InGa2AlP4 (space group P-4m2) | GLLB-SC | hole mass (harmonic mean over directions): 0.278 m_e
Al1 N2 Sc1 (space group P$\bar{4}$m2), +1.5% equibiaxial strain in (100) | DFT-LDA | hole mass (harmonic mean over directions): 1.843 m_e
cesium hexachlorogermanate (space group Fm$\bar{3}$m) | DFT-LDA (remark: doubtful) | hole mass (harmonic mean over directions): 1.809 m_e
AlGaN2 (space group R-3m) | DFT (PBEsol) (remark: doubtful) | hole mass (harmonic mean over directions): 0.895 m_e
wurtzite AlN (space group P63mc), -2.25% biaxial strain in the (0001) plane, other dimensions held | r2SCAN meta-GGA | hole mass (harmonic mean over directions): 0.797 m_e
rock-salt CaO (space group Fm-3m), +3.6% biaxial strain in the (001) plane, other dimensions held | DFT (PBE) | hole mass (harmonic mean over directions): 0.889 m_e | energy relative to the unstrained cell: 25.16 meV/atom | mean in-plane stress, positive in tension: 7.289 GPa
Ga1 In1 N2 (space group R$\bar{3}$m) | DFT (PBEsol) (remark: doubtful) | hole mass (harmonic mean over directions): 0.598 m_e
Mg1 S1 Se1 Zn1 (space group P3m1) | DFT (PBEsol) | hole mass (harmonic mean over directions): 0.507 m_e
Li3Sb (space group Fm-3m) | PBE+SOC | hole mass (harmonic mean over directions): 0.239 m_e
C2 Hf1 Si1 (space group P3m1), uniaxial [1$\bar{1}$00] strain of +3% | DFT (PBE) (remark: doubtful) | hole mass (harmonic mean over directions): 0.988 m_e
3C-SiC (space group F-43m), at 6 GPa | DFT (PBE) | hole mass (harmonic mean over directions): 0.500 m_e [experiment: SiC (3C, F-43m) at ambient pressure: hole mass = 0.45 m_e]
GaAlO3 (space group R3m), -1% biaxial strain in the (0001) plane | r2SCAN+D3(BJ) | hole mass (harmonic mean over directions): 1.426 m_e | energy relative to the unstrained cell: 1.486 meV/atom | mean in-plane stress, positive in tension: -2.494 GPa
Nowotny–Juza lithium zinc phosphide | DFT (PBEsol) | hole mass (harmonic mean over directions): 0.220 m_e
antifluorite Rb2Se (space group Fm-3m), at 1 GPa | DFT (PBEsol) (remark: doubtful) | hole mass (harmonic mean over directions): 2.172 m_e
marcasite iron disulphide, 10 GPa | DFT-LDA | hole mass (harmonic mean over directions): 0.634 m_e
In2ScN3 (space group P-3m1) | DFT (PBE) | hole mass (harmonic mean over directions): 0.425 m_e
rock-salt barium sulphide, (111) biaxial strain, ε$_∥$ = +1.5%, ε$_⊥$ = 0 | revPBE | hole mass (harmonic mean over directions): 0.619 m_e | energy relative to the unstrained cell: 4.117 meV/atom | mean in-plane stress, positive in tension: 1.245 GPa
calcium magnesium nitride (space group P$\bar{3}$m1) | DFT (PBE) | hole mass (harmonic mean over directions): 0.457 m_e
Ga2 N4 Sc1 Y1 (space group P4mm), lattice parameters set to YScIn$_2$N$_4$ values | SCAN | hole mass (harmonic mean over directions): 0.301 m_e
rock-salt SrS (space group Fm-3m), -1% uniaxial strain along [001] | optB86b-vdW | hole mass (harmonic mean over directions): 0.517 m_e | energy relative to the unstrained cell: 1.131 meV/atom | uniaxial stress, positive in tension: -1.278 GPa
rock-salt silver(I) chloride | DFT (PBEsol) | hole mass (harmonic mean over directions): 0.633 m_e | shear modulus (Hill average): 7.82 GPa | Young's modulus (Hill average): 22.42 GPa | elastic constant C11: 78.08 GPa | elastic constant C12: 46.24 GPa [experiment: shear modulus = 7.94 GPa (rock salt, 295 K, Hill average of single-crystal elastic constants, ultrasonic pulse), Young's modulus = 20 GPa, C11 = 59.6 GPa (single crystal), C12 = 36.4 GPa (rock-salt, single crystal, 300 K)]
Al2 As2 In1 Sb1 (space group I$\bar{4}$m2) | DFT (PBEsol) | hole mass (harmonic mean over directions): 0.128 m_e | shear modulus (Hill average): 31.14 GPa | Young's modulus (Hill average): 79.58 GPa | elastic constant C11: 107.8 GPa | elastic constant C12: 26.00 GPa
GaAl2BN4 (space group I-42m) | DFT (PBE) | hole mass (harmonic mean over directions): 0.609 m_e
TlYTe2 (space group R-3m), on the lattice of KYTe2 | DFT (PBEsol) | hole mass (harmonic mean over directions): 0.194 m_e